First-principles data

compound & case & theory & remark & ¹¹⁵In nuclear quadrupole coupling constant (C_Q) [MHz] & electric field gradient asymmetry parameter \\
\hline
low-density a-InGaZnO4 (ρ = 5.24 g/cm³) & In atom (bonded to 6 O; 3.97 Å from the defect) at an O vacancy holding two H (charge 0; as two H on metals; the missing O was bonded to 2 In and 1 Ga; nearest metals Ga at 1.8 Å, In at 2.3 Å, In at 2.4 Å, Ga at 3.2 Å and Ga at 3.4 Å) & r2SCAN & such values missed their lab check, which had only other elements; a learned potential made the glass & 161 & 0.27 \\